Computed values

formula  symmetry  method  bulk modulus B [GPa]
La4Au2O  Fd-3m  DFT (r2SCAN)  66